{"formula": "antifluorite Ir2P", "xc": "PBE", "N(E) within ~0.2 eV of E_F [states/eV per atom]": 0.308, "mean magnitude of the group velocity on the Fermi surface [10⁵ m/s]": 9.690}
{"formula": "Mo1 Ru3 Si3 V2", "sg": "Amm2", "xc": "PBE", "N(E) within ~0.2 eV of E_F [states/eV per atom]": 1.003}
{"formula": "Au1 Cu2", "sg": "I4/mmm", "case": "under uniaxial strain of +0.5% in the [110] direction", "xc": "PBEsol", "N(E) within ~0.2 eV of E_F [states/eV per atom]": 0.300, "mean magnitude of the group velocity on the Fermi surface [10⁵ m/s]": 10.29, "strain energy [meV atom⁻¹]": 0.129, "uniaxial stress (tension positive) [GPa]": 0.566}
{"formula": "Au2 Ge1 La2 Sn1", "sg": "P3m1", "xc": "PBE", "remark": "doubtful", "N(E) within ~0.2 eV of E_F [states/eV per atom]": 0.158}
{"formula": "Ti", "sg": "P6/mmm", "case": "at 6 GPa", "xc": "PW91", "N(E) within ~0.2 eV of E_F [states/eV per atom]": 0.967}
{"formula": "γ′-TaCo3", "xc": "r2SCAN", "N(E) within ~0.2 eV of E_F [states/eV per atom]": 0.688, "mean magnitude of the group velocity on the Fermi surface [10⁵ m/s]": 2.993}
{"formula": "Mo1 P2", "sg": "C2/m", "xc": "rVV10", "N(E) within ~0.2 eV of E_F [states/eV per atom]": 0.230}
{"formula": "As2 Lu1 Rh2", "sg": "P4/nmm", "xc": "SCAN", "N(E) within ~0.2 eV of E_F [states/eV per atom]": 0.434}
{"formula": "Co1 Fe1 Ni1", "sg": "P3m1", "xc": "PBEsol", "N(E) within ~0.2 eV of E_F [states/eV per atom]": 1.251, "mean magnitude of the group velocity on the Fermi surface [10⁵ m/s]": 2.417, "near-E_F spin polarization [%]": -63.15, "largest local spin magnetic moment μ_spin [μB]": 2.384, "isotropically averaged Drude plasma energy [eV]": 5.696, "basal-plane Drude plasma energy ħω_p [eV]": 5.920}
{"formula": "rutile NbO2", "xc": "AM05", "N(E) within ~0.2 eV of E_F [states/eV per atom]": 0.511}
{"formula": "cubic perovskite BaNbO3", "sg": "Pm-3m", "xc": "PBEsol", "N(E) within ~0.2 eV of E_F [states/eV per atom]": 0.249}
{"formula": "As1 Ni2 P1", "sg": "P-6m2", "xc": "LDA", "N(E) within ~0.2 eV of E_F [states/eV per atom]": 0.485}
{"formula": "Br3 I3 Ru2", "sg": "Amm2", "case": "+2.4% (100) biaxial strain, out-of-plane dimension fixed", "xc": "PBE+D3(BJ)", "N(E) within ~0.2 eV of E_F [states/eV per atom]": 0.790, "strain energy [meV atom⁻¹]": 2.958, "mean biaxial stress (tension positive) [GPa]": 0.662}
{"formula": "As1 Rb1 Se2 Sr3", "sg": "P4/mmm", "case": "-3% (001) biaxial strain, out-of-plane dimension fixed", "xc": "r2SCAN+rVV10", "N(E) within ~0.2 eV of E_F [states/eV per atom]": 0.202}
{"formula": "Zr3CN2", "sg": "I4/mmm", "xc": "WC", "N(E) within ~0.2 eV of E_F [states/eV per atom]": 0.270}
{"formula": "Co1 Fe6", "sg": "C2/m", "case": "under uniaxial strain of -1.5% in the [001] direction", "xc": "PBE", "N(E) within ~0.2 eV of E_F [states/eV per atom]": 0.749, "near-E_F spin polarization [%]": 22.82, "largest local spin magnetic moment μ_spin [μB]": 2.452, "strain energy [meV atom⁻¹]": 2.177, "uniaxial stress (tension positive) [GPa]": -4.231}
{"formula": "fcc Tl", "case": "[001]–[110] shear strain: +1.5%", "xc": "PBE", "N(E) within ~0.2 eV of E_F [states/eV per atom]": 0.532, "mean magnitude of the group velocity on the Fermi surface [10⁵ m/s]": 11.71}
{"formula": "TlAsGe2N4", "sg": "I-4", "case": "at 4 GPa", "xc": "LDA", "remark": "doubtful: the average over energy may be far from the value at the Fermi level itself, and can even change the other way", "N(E) within ~0.2 eV of E_F [states/eV per atom]": 0.675}
{"formula": "1T-NbSe2", "sg": "P-3m1", "case": "-3% biaxial strain in the (0001) plane, other dimensions held", "xc": "LDA", "N(E) within ~0.2 eV of E_F [states/eV per atom]": 0.514, "mean magnitude of the group velocity on the Fermi surface [10⁵ m/s]": 5.662}
{"formula": "Mo1 S1 Se3 Ta1", "sg": "P3m1", "xc": "LDA", "N(E) within ~0.2 eV of E_F [states/eV per atom]": 0.445}
{"formula": "C5 Hf1 Nb4", "sg": "R-3m", "case": "(0001) plane strained biaxially by +1.2%", "xc": "r2SCAN+rVV10", "remark": "doubtful", "N(E) within ~0.2 eV of E_F [states/eV per atom]": 0.224}
{"formula": "As1 Cd1", "sg": "P6_3mc", "xc": "LAK", "N(E) within ~0.2 eV of E_F [states/eV per atom]": 0.519, "mean magnitude of the group velocity on the Fermi surface [10⁵ m/s]": 6.427}
{"formula": "Pd2GeSi", "sg": "Pmc21", "case": "+5.4% shear strain between [001] and [100]", "xc": "rSCAN", "N(E) within ~0.2 eV of E_F [states/eV per atom]": 0.273}
{"formula": "Br1 Cu2 N2 P1", "sg": "P-6m2", "case": "at the lattice parameters of Cu2VN2Br", "xc": "PBEsol", "N(E) within ~0.2 eV of E_F [states/eV per atom]": 0.335}
{"formula": "δ-AuSn", "sg": "P63/mmc", "xc": "optB86b-vdW", "N(E) within ~0.2 eV of E_F [states/eV per atom]": 0.327, "mean magnitude of the group velocity on the Fermi surface [10⁵ m/s]": 11.40}
{"formula": "Ac1 H2", "sg": "Fm-3m", "case": "under uniaxial strain of -1.5% in the [111] direction", "xc": "PBEsol", "N(E) within ~0.2 eV of E_F [states/eV per atom]": 0.299, "mean magnitude of the group velocity on the Fermi surface [10⁵ m/s]": 5.714, "strain energy [meV atom⁻¹]": 1.342, "uniaxial stress (tension positive) [GPa]": -1.637}
{"formula": "Au1 Pt1", "sg": "R-3m", "xc": "r2SCAN", "N(E) within ~0.2 eV of E_F [states/eV per atom]": 0.537, "mean magnitude of the group velocity on the Fermi surface [10⁵ m/s]": 6.931}
{"formula": "Co1 Cu1 Se1 Te1", "case": "free-standing 2D crystal", "xc": "PW91", "N(E) within ~0.2 eV of E_F [states/eV per atom]": 0.857, "near-E_F spin polarization [%]": -45.58, "largest local spin magnetic moment μ_spin [μB]": 1.761}
{"formula": "Ru2 Sn2 Th1", "sg": "I4/mmm", "xc": "PBEsol", "N(E) within ~0.2 eV of E_F [states/eV per atom]": 0.511, "G_H [GPa]": 29.07, "E_VRH [GPa]": 81.59, "single-crystal elastic constant C11 [GPa]": 161.3, "single-crystal elastic constant C12 [GPa]": 152.6, "single-crystal elastic constant C13 [GPa]": 105.5}
{"formula": "C1 Cr1 Si1 Ti1", "sg": "R3m", "case": "under uniaxial strain of -4.5% in the [0001] direction", "xc": "LDA", "N(E) within ~0.2 eV of E_F [states/eV per atom]": 0.769, "mean magnitude of the group velocity on the Fermi surface [10⁵ m/s]": 2.246}
{"formula": "In3 Lu1", "sg": "Pm-3m", "xc": "LDA", "N(E) within ~0.2 eV of E_F [states/eV per atom]": 0.421}
{"formula": "Se2 Ta1", "sg": "P6_3/mmc", "case": "at p = 2 GPa", "xc": "optB88-vdW", "N(E) within ~0.2 eV of E_F [states/eV per atom]": 0.828}